compound	space group	case	method	result
Mg2AsI	R3m	-	DFT-PBEsol	second-order elastic constant C33 28.05 GPa; second-order elastic constant C44 5.61 GPa
GaIn2As3 (100)	Imm2	film 6.3 angstroms in thickness	AM05	ionization potential (IP) 4.81 eV